Calculated properties

Within LAK on r²SCAN geometries, an O atom (bonded to 1 In, 1 Ga and 1 Zn; 2.53 Å from the defect) at an O vacancy (charge 0; the missing O was bonded to 2 Ga and 1 Zn; nearest metals Zn at 1.4 Å, Ga at 1.7 Å, Ga at 2.8 Å, Ga at 3.6 Å and In at 3.7 Å) in a-InGaZnO4 at a low density of 5.24 g/cm³ (remark: such values missed their lab check; a learned potential made the glass) is found to have an oxygen-17 quadrupolar coupling C_Q of 6.17 MHz.